First-principles data

* Ge3 Te4 (C2/m, #12): HSEsol magnetic moment 0.00 μB/atom
* ScAu (Pm-3m): r2SCAN+rVV10 magnetic moment 0.00 μB/atom
* Ba1 Mn1 O8 V2 (C2/m, #12): r2SCAN+U (remark: the magnetic order is undecided) magnetic moment 0.25 μB/atom
* Au2 Ge1 Se1 Te2 (Imm2, #44): r2SCAN+rVV10 magnetic moment 0.00 μB/atom
* strontianite (SrCO3): r²SCAN magnetic moment 0.00 μB/atom
* Al1 O6 V3 (C2, #5): r2SCAN+U (remark: the magnetic order is undecided) magnetic moment 0.20 μB/atom
* La16 Ni8 O33 (I-4, #82): r²SCAN magnetic moment 0.00 μB/atom
* Ru1 Ti3 (Immm, #71): r²SCAN magnetic moment 0.00 μB/atom
* spinel ZnGa2O4 (Fd-3m): r2SCANh magnetic moment 0.00 μB/atom
* B9 Mg1 N1 (R-3m, #166): HSE magnetic moment 0.00 μB/atom
* Mg1 Mn1 O7 P2 (C2, #5): r2SCAN+U magnetic moment 0.00 μB/atom
* KNi2In9 (P6/mmm): r²SCAN magnetic moment 0.00 μB/atom
* Cd1 Sn1 Te4 Tl2 (I-42m, #121): r²SCAN magnetic moment 0.00 μB/atom
* Rb1 S3 Si1 Tl1 (C2/m, #12): r2SCAN+rVV10 magnetic moment 0.00 μB/atom
* Cd2 Hg1 S3 (Cc, #9): r2SCAN+rVV10 magnetic moment 0.00 μB/atom
* dehydroxylated pyrophyllite (Al2Si4O11) (P-1): r2SCAN+rVV10 magnetic moment 0.00 μB/atom
* Ag2 Hg1 S3 Sn1 Te1 (Cm, #8): r2SCAN+rVV10 magnetic moment 0.00 μB/atom
* K3OI (Pm-3m): r²SCAN magnetic moment 0.00 μB/atom
* Ba1 Ca1 O6 Zr2 (Imm2, #44): r²SCAN magnetic moment 0.00 μB/atom
* Pb2PtO6 (Pnnm): r²SCAN magnetic moment 0.00 μB/atom
* Se1 Si2 (Cmcm, #63): r2SCAN+rVV10 magnetic moment 0.00 μB/atom
* In2 Te5 (C2/m, #12): r2SCAN+rVV10 magnetic moment 0.00 μB/atom
* Ti4GaC2 (P63/mmc): r²SCAN magnetic moment 0.00 μB/atom
* K4Ti2(O2)2F8·H2O (C2/c, #15): r2SCAN+rVV10 magnetic moment 0.00 μB/atom